Computed values

Ba on Hf's site next to F on O's site in monoclinic HfO2 (space group P21/c) (charge 0, spin 1/2, on the O site with 3 Hf at a mean 2.08 Å, about C1 symmetry, nucleus: Hf with 7 O at 1.98 to 2.36 Å, 2.27 Å from the atom with the most spin) was studied in HSE06 (remark: this charge is never the stable one; the isotropic part lacks core polarization), where its principal ¹⁷⁷Hf hyperfine value (smallest in size) equals -19.7 MHz, its principal ¹⁷⁷Hf hyperfine value (middle in size) equals -20.6 MHz and its principal ¹⁷⁷Hf hyperfine value (largest in size) equals -22.0 MHz.